First-principles data

Q: What does r2SCAN give for Zr4ZnO2 (#63)?
A: The imaginary part of the interband dielectric function at 0.5 eV is 76, the imaginary part of the interband dielectric function at 0.75 eV is 49, the imaginary part of the interband dielectric function at 1 eV is 31, the imaginary part of the interband dielectric function at 1.25 eV is 26, the imaginary part of the interband dielectric function at 1.5 eV is 25 and the imaginary part of the interband dielectric function at 2 eV is 19.

Q: What does r2SCAN give for Ca2AgIn7 (#115)?
A: The imaginary part of the interband dielectric function at 0.5 eV is 33, the imaginary part of the interband dielectric function at 0.75 eV is 28, the imaginary part of the interband dielectric function at 1 eV is 36, the imaginary part of the interband dielectric function at 1.25 eV is 33, the imaginary part of the interband dielectric function at 1.5 eV is 33 and the imaginary part of the interband dielectric function at 2 eV is 31.

Task: estimate the r2SCAN result for Ba2SnTaO6 (I4/m).
Answer: imaginary part of the interband dielectric function at 0.5 eV 0.00, imaginary part of the interband dielectric function at 0.75 eV 0.00, imaginary part of the interband dielectric function at 1 eV 0.00, imaginary part of the interband dielectric function at 1.25 eV 0.00, imaginary part of the interband dielectric function at 1.5 eV 0.29 and imaginary part of the interband dielectric function at 2 eV 0.37

Q: What does r2SCAN give for CaPtAl2 (#63)?
A: The imaginary part of the interband dielectric function at 0.5 eV is 58, the imaginary part of the interband dielectric function at 0.75 eV is 42, the imaginary part of the interband dielectric function at 1 eV is 22, the imaginary part of the interband dielectric function at 1.25 eV is 18, the imaginary part of the interband dielectric function at 1.5 eV is 18 and the imaginary part of the interband dielectric function at 2 eV is 9.8.

Q: What does r2SCAN give for LaYCo4B4 (#123)?
A: The imaginary part of the interband dielectric function at 0.5 eV is 46, the imaginary part of the interband dielectric function at 0.75 eV is 27, the imaginary part of the interband dielectric function at 1 eV is 32, the imaginary part of the interband dielectric function at 1.25 eV is 23, the imaginary part of the interband dielectric function at 1.5 eV is 20 and the imaginary part of the interband dielectric function at 2 eV is 16.

Task: estimate the r2SCAN result for Nb4C3As (#194).
Answer: imaginary part of the interband dielectric function at 0.5 eV 58, imaginary part of the interband dielectric function at 0.75 eV 44, imaginary part of the interband dielectric function at 1 eV 39, imaginary part of the interband dielectric function at 1.25 eV 42, imaginary part of the interband dielectric function at 1.5 eV 38 and imaginary part of the interband dielectric function at 2 eV 31

Q: What does r2SCAN give for MgNiPt2 (#65)?
A: The imaginary part of the interband dielectric function at 3 eV is 12 and the imaginary part of the interband dielectric function at 5 eV is 6.0.

Task: estimate the r2SCAN result for NdAgPb (#186).
Answer: imaginary part of the interband dielectric function at 0.5 eV 4.0, imaginary part of the interband dielectric function at 0.75 eV 15, imaginary part of the interband dielectric function at 1 eV 23, imaginary part of the interband dielectric function at 1.25 eV 19, imaginary part of the interband dielectric function at 1.5 eV 21 and imaginary part of the interband dielectric function at 2 eV 27

Task: estimate the r2SCAN result for Ca4Au5Ge2 (#10).
Answer: imaginary part of the interband dielectric function at 0.5 eV 45, imaginary part of the interband dielectric function at 0.75 eV 29, imaginary part of the interband dielectric function at 1 eV 31, imaginary part of the interband dielectric function at 1.25 eV 24, imaginary part of the interband dielectric function at 1.5 eV 25 and imaginary part of the interband dielectric function at 2 eV 12

Q: What does r2SCAN give for BaMg11Al (#12)?
A: The imaginary part of the interband dielectric function at 3 eV is 5.0 and the imaginary part of the interband dielectric function at 5 eV is 1.2.

Task: estimate the r2SCAN+rVV10 result for BaRhAuBi2 (P21/m).
Answer: imaginary part of the interband dielectric function at 0.5 eV 61, imaginary part of the interband dielectric function at 0.75 eV 32, imaginary part of the interband dielectric function at 1 eV 24, imaginary part of the interband dielectric function at 1.25 eV 22, imaginary part of the interband dielectric function at 1.5 eV 18 and imaginary part of the interband dielectric function at 2 eV 13

Q: What does r2SCAN give for Y2Pd5Pt (#55)?
A: The imaginary part of the interband dielectric function at 3 eV is 21 and the imaginary part of the interband dielectric function at 5 eV is 10.

Task: estimate the r2SCAN result for MgPd4Sn2 (#166).
Answer: imaginary part of the interband dielectric function at 0.5 eV 80, imaginary part of the interband dielectric function at 0.75 eV 22, imaginary part of the interband dielectric function at 1 eV 9.3, imaginary part of the interband dielectric function at 1.25 eV 4.8, imaginary part of the interband dielectric function at 1.5 eV 3.2 and imaginary part of the interband dielectric function at 2 eV 4.1

Task: estimate the r2SCAN+U result for Sr2MnCrO6 (#225).
Answer: imaginary part of the interband dielectric function at 0.5 eV 7.9, imaginary part of the interband dielectric function at 0.75 eV 1.5, imaginary part of the interband dielectric function at 1 eV 0.57, imaginary part of the interband dielectric function at 1.25 eV 0.98, imaginary part of the interband dielectric function at 1.5 eV 0.96 and imaginary part of the interband dielectric function at 2 eV 3.2

Q: What does r2SCAN give for Ba2HoReO6 (#225)?
A: The imaginary part of the interband dielectric function at 0.5 eV is 0.51, the imaginary part of the interband dielectric function at 0.75 eV is 0.03, the imaginary part of the interband dielectric function at 1 eV is 0.04, the imaginary part of the interband dielectric function at 1.25 eV is 2.8, the imaginary part of the interband dielectric function at 1.5 eV is 7.3 and the imaginary part of the interband dielectric function at 2 eV is 0.02.

Q: What does r2SCAN give for Ta6Mo5Ga (Immm)?
A: The imaginary part of the interband dielectric function at 0.5 eV is 83, the imaginary part of the interband dielectric function at 0.75 eV is 65, the imaginary part of the interband dielectric function at 1 eV is 45, the imaginary part of the interband dielectric function at 1.25 eV is 38, the imaginary part of the interband dielectric function at 1.5 eV is 36 and the imaginary part of the interband dielectric function at 2 eV is 28.